{"formula": "rhombohedral C2HoTa", "sg": "R-3m", "xc": "r²SCAN", "ratio of the second-greatest to the greatest of the three principal plasma energies": 0.95, "share of sunlight that a flat surface absorbs [%]": 49, "transmittance of daylight through a film 10 nm thick [%]": 29, "plasmonic quality −ε1/ε2 at 633 nm": 0.00, "reflectance at 633 nm [%]": 48, "contrast of the reflectance between polarisations at 633 nm [points]": 3}
{"formula": "NiWO4", "sg": "P2/c", "xc": "HSE06, on the structure from r2SCAN+U", "electronic permittivity": 4.94}
{"formula": "orthorhombic BaF4OTi", "sg": "Pca21", "xc": "HSE06, of the electrons alone, at long wavelengths", "birefringence": 0.164, "refractive index": 1.602}
{"formula": "LuAG (Al5Lu3O12)", "case": "gap: G0W0, wavelength: 193, thickness: 500", "xc": "r2SCAN with independent particles and G0W0's gap, at 193 nm", "refractive index at 193 nm, if that lies below the direct gap": 1.92, "birefringence at 193 nm, if that lies below the direct gap": 0.000}
{"formula": "orthorhombic Dy2Tl", "sg": "Pmmn", "xc": "r²SCAN", "bulk modulus [GPa]": 59}
{"formula": "La2O7Sn2 pyrochlore", "xc": "r²SCAN", "lattice thermal conductivity in its best direction at 300 K by the Boltzmann equation in r2SCAN [W/(m K)]": 7.33}
{"formula": "PaAs2", "sg": "P4/nmm", "xc": "rev-vdW-DF2", "density [g/cm³]": 9.72, "energy above competing phases [meV/atom]": -118, "states at Fermi level [per eV per atom]": 0.66}
{"formula": "monoclinic InSbSe", "sg": "P21/m", "xc": "r2SCAN+rVV10", "shear modulus [GPa]": 19, "Young's modulus [GPa]": 46}
{"formula": "rhombohedral Lu6O12Te", "sg": "R-3", "xc": "HSE06", "computed least direct gap [eV]": 4.63}
{"formula": "YAG (Y3Al5O12)", "sg": "Ia-3d", "xc": "r²SCAN", "lattice thermal conductivity along a at 300 K by the Boltzmann equation in r2SCAN [W/(m K)]": 9.56, "lattice thermal conductivity along b at 300 K by the Boltzmann equation in r2SCAN [W/(m K)]": 9.56, "lattice thermal conductivity along c at 300 K by the Boltzmann equation in r2SCAN [W/(m K)]": 9.56, "free path beyond which half of the heat is carried at 300 K by the Boltzmann equation in r2SCAN [nm]": 173.7, "mean lattice thermal conductivity with one isotope of each element at 300 K by the Boltzmann equation in r2SCAN [W/(m K)]": 9.62, "share of the heat-carrying phonons' scattering that is by four-phonon collisions at 300 K by the Boltzmann equation in r2SCAN [%]": 2.7, "experiment": "thermal conductivity 0.105 W/(cm K) (ceramic, 293 K, laser flash), thermal conductivity 13.4 W/(m K) (cubic, single crystal, 300 K)"}
{"formula": "orthorhombic AlK2NaP2", "sg": "Ibam", "xc": "r²SCAN", "shear modulus [GPa]": 18, "Young's modulus [GPa]": 45}
{"formula": "Bi2Te2Se", "sg": "R-3m", "xc": "r2SCAN's bands fitted to HSE06's (with spin-orbit coupling)", "band gap of the bands used, in HSE06 with spin-orbit coupling [eV]": 0.36}